DFT results

According to r2SCAN+rVV10, Br-covered Mo(110) at a coverage of 10.7 Br atoms/nm², starting from the clean surface (0.84 nm² slab cell) (remark: from a provisional projection) has a mean ICOHP of the intact back bonds to Mo before the modification (surface Mo bonded to 2 Br of the added atoms) of -2.27 eV and a mean ICOHP of the intact back bonds to Mo after the modification (surface Mo bonded to 2 Br of the added atoms) of -2.07 eV.